Q: What does DD-RSH-CAM give for Zr at the La position in rhombohedral La2MgGeO6 (#148)?
A: The transition level above valence band (+1/0) is 5.69 eV, the transition level below conduction band (+1/0) is 1.41 eV, the transition level above valence band (0/-1) is 6.31 eV, the transition level below conduction band (0/-1) is 0.79 eV, the transition level above valence band (-1/-2) is 6.34 eV and the transition level below conduction band (-1/-2) is 0.76 eV.